Computed values

Compound; Symmetry; Theory; Remark; Result
PtZnAl; #216; DFT-PBEsol; -; "electron-phonon resistivity at 300 K along the direction of highest conductivity 7.56 uOhm cm; maximum-to-minimum directional resistivity ratio 1.00; resistivity of a square wire of width 8 nm at 300 K 19.4 uOhm cm"
K8Li6Be6GeF30; Pm-3; r²SCAN+rVV10; -; ε_s 3.7
PbCdHf₂O₆; #146; r²SCAN with spin-orbit coupling; -; valley splitting at the valence band maximum (r2SCAN) 3 meV
BaCuTeF; P4/nmm; DFT-r2SCAN; -; "ρ 6.27 g/cc; energy relative to competing phases -10 meV atom⁻¹; cohesive energy of the solid 4.41 eV atom⁻¹"
Li3Al4; P-4m2; DFT-r2SCAN; -; net spin moment 0.00 μ_B/atom
Th₂RhAu; #187; DFT-r2SCAN; -; net spin moment 0.00 μ_B/atom
HgSiO₃; #148; a calculation of effective masses (r²SCAN on HSE06's structure, without spin-orbit coupling); -; "average hole effective mass 1.45 m₀; m*_DOS,e 0.23 m₀; smallest principal value of the conduction-band effective mass tensor 0.13 m₀; largest principal value of the conduction-band effective mass tensor 0.31 m₀; splitting between the lowest and next conduction bands at the conduction band minimum 4.19 eV; hole DOS mass 6.04 m₀"
TiTa₂S₆; #162; vdW-DF-cx; -; E_form -1.22 eV atom⁻¹
Rb2AuF; I4/mcm; r²SCAN+rVV10 with independent particles and r²SCAN+rVV10's gap; -; "independent-particle electronic dielectric constant 4.64; polarization anisotropy of the absorption onset 1.74 eV"
KTlTe₂; #166; r²SCAN+rVV10; -; E_form -0.51 eV atom⁻¹
TbZrSb; I4/mmm; DFT-r2SCAN; "4f moments left out; the magnetic order is undecided"; net spin moment 0.06 μ_B/atom
CsCu₂Cl₃; #63; DFT-r2SCAN; without LO-TO splitting; highest phonon wavenumber at q = 0 (without LO–TO splitting) 281 cm⁻¹